{"compound": "Si: the Si(001) surface with 3 O and 2 Si added, structure 324311", "method": "r²SCAN", "energy from the start [eV]": -3.34}
{"compound": "AlN: AlN with 3 H added, in charge state +1, structure 7f8ff5", "method": "PBEsol", "energy from the start [eV]": 0.37}
{"compound": "HfO2: monoclinic HfO2 with 1 Ti added, and 1 Hf and 1 O removed, structure 9e8d30", "method": "PBEsol", "energy from the start [eV]": -0.45}
{"compound": "4H-SiC with the addition of 2 Cl and 1 H (q = +2, structure 891754)", "method": "PBEsol", "energy from the start [eV]": -1.16}